Simulation summary

Task: estimate the rev-vdW-DF2 result for the reaction cyclo[CH(SiH2)CHCHCHCH]* → (Cp)* + SiH2* on Ni/Si-terminated NiSi(010) (axes b < a < c) (remark: this method missed its lab check).
Answer: activation barrier from the adsorbed reactant 0.72 eV